Calculated properties

Calculations on ZnO/Cd0.1875Zn0.8125O on Cd0.25Zn0.75O(10−10) with HSE06 + SOC yield a ΔEc (Cd0.1875Zn0.8125O relative to ZnO) of -0.322 eV, a calculated band gap of ZnO of 2.32 eV and a calculated band gap of Cd0.1875Zn0.8125O of 1.94 eV.

Calculations on the Cmcm Ta3N5 (110)/Pna2_1 CdP2 (100) interface with r²SCAN+rVV10 with HSE06 band edges yield a ΔEv (Ta3N5 relative to CdP2) of -0.981 eV and a ΔEc (Ta3N5 relative to CdP2) of -0.863 eV.

Calculations on monolayer MoS2 stacked on monolayer HfSe2 with r²SCAN+rVV10 with HSE06 band edges yield a ΔEc (MoS2 relative to HfSe2) of 0.578 eV.

With r²SCAN, we obtain for Ta3NiB5 (P-62m) an E_form of -0.72 eV atom⁻¹.

Calculations on P4_2/mnm RuO2 (101)/R-3c LaAlO3 (0001), lattice match 4 with r²SCAN+rVV10 with HSE06 band edges (remark: this method failed a lab check: a barrier's change between two metals on one substrate) yield an Ec − EF at the interface of 1.59 eV and an EF − Ev at the interface of 3.65 eV.

With r²SCAN+rVV10 with HSE06 band edges, we obtain for Fm-3m KBr(100) on Fm-3m PbTe(100) a ΔEv (KBr relative to PbTe) of -2.61 eV and a ΔEc (KBr relative to PbTe) of 2.52 eV.

Calculations on Fm-3m ErSb (100) on a Fm-3m SrS (100) substrate, lattice match 2 with r²SCAN+rVV10 (remark: this method failed a lab check: work of separation) yield an interfacial work of separation of 0.444 J/m2.

With r²SCAN+rVV10, we obtain for Fm-3m NaI (110) on a F-43m YPtSb (110) substrate, lattice match 3 an interfacial work of separation of 1.01 J/m2, a smallest cross-interface atomic separation of 3.07 angstrom and an interface dipole of -0.880 eV.

Calculations on Fm-3m PtIn2 (110) on a F-43m ZnS (110) substrate with r²SCAN+rVV10 (remark: this method failed a lab check: work of separation) yield an interfacial work of separation of 0.716 J/m2.

With r²SCAN+rVV10, we obtain for C1 Dy1 Ru2 Si1 (No. 63) (partner: Cu(001), face: (0 1 0)) a work of adhesion to Cu(001) (r2SCAN+rVV10) of 3.73 J/m2.

With r²SCAN+rVV10 with HSE06 band edges, we obtain for the I4_1/amd TiO2 (112)/P2/c GdTaO4 (001) interface, lattice match 2 (remark: 4f levels left out) a ΔEv (TiO2 relative to GdTaO4) of 0.309 eV and a ΔEc (TiO2 relative to GdTaO4) of -1.70 eV.

Calculations on the Ge/Si0.78125Ge0.21875 heterojunction, coherently strained to (001)-oriented Si0.75Ge0.25 with HSE06 + SOC yield a ΔEc (Si0.78125Ge0.21875 relative to Ge) of -0.370 eV, a ΔEv (Ge relative to Si0.78125Ge0.21875) of 0.810 eV, a calculated band gap of Ge of 0.583 eV and a calculated band gap of Si0.78125Ge0.21875 of 1.02 eV.

With r²SCAN+rVV10, we obtain for P6/mmm BaAg5(0001) on Fm-3m CaF2(111) (remark: this method failed a lab check: work of separation) an interfacial work of separation of 0.415 J/m2.

Calculations on tetragonal spinel MgTi2O4 with r²SCAN yield a ρ_calc of 4.01 g/cm3, a formation energy with respect to competing phases of 16 meV atom⁻¹ and an E_coh of 6.30 eV atom⁻¹. When MgTi2O4 (spinel, Fd-3m) is measured, the density is 4.05 g/cm³ (pycnometry).

With r²SCAN+rVV10, we obtain for C2 N1 Ta4 (No. 164) a magnetic moment of 0.00 Bohr magnetons per atom.

Calculations on ZnTe/MgS on CdS0.965Se0.035(110) with HSE06 + SOC yield a ΔEc (MgS relative to ZnTe) of -0.420 eV, a ΔEv (ZnTe relative to MgS) of 2.48 eV, a calculated band gap of ZnTe of 1.92 eV and a calculated band gap of MgS of 3.98 eV.

Calculations on Ni(111) on TaN-ended TaN(11−21) (ε-TaN structure) with r²SCAN+rVV10 yield an interfacial work of separation of 3.38 J/m2, a work of adhesion (capped at twice the metal surface energy) of 3.38 J/m2, a θc of 68.3 deg and an interfacial distance of 1.93 angstrom.

Calculations on I-42d ZnGeP2 (110) on a Fd-3m Si (110) substrate with r²SCAN+rVV10 yield an interfacial work of separation of 2.76 J/m2, a smallest cross-interface atomic separation of 2.26 angstrom and an interface dipole of -0.0672 eV.

Calculations on the sodium lithium lutetium fluoride NaLi2LuF6 (No. 146) with r²SCAN yield a bulk elastic modulus of 53 GPa.

Calculations on β-MoB (Cmcm) with r²SCAN yield a ρ_calc of 8.60 g/cm3, a formation energy with respect to competing phases of 12 meV atom⁻¹, an E_coh of 6.41 eV atom⁻¹ and a density of states at the Fermi level of 0.43 per eV per atom. Experiment gives MoB (Cmcm) a density of 8.4 g/cm³ (β).

With HSE06 with r²SCAN's spin-orbit shift, we obtain for monolayer WS2 stacked on monolayer MoSe2 a calculated band gap of MoSe2 of 1.79 eV and a calculated band gap of WS2 of 2.04 eV.

With r²SCAN+rVV10, we obtain for Pnma CoB (001) on a P4_2/mnm TiO2 (110) substrate (remark: this method failed a lab check: work of separation) an interfacial work of separation of 1.29 J/m2.

Calculations on the interface between Rh2Si and GaP (110) with r²SCAN yield an interface energy of 0.684 J/m2.

With r²SCAN+rVV10 with HSE06 band edges, we obtain for the P6_3/mmc BN (0001)/P-3m1 MgBe2N2 (0001) interface a ΔEv (BN relative to MgBe2N2) of -1.86 eV and a ΔEc (BN relative to MgBe2N2) of -1.77 eV.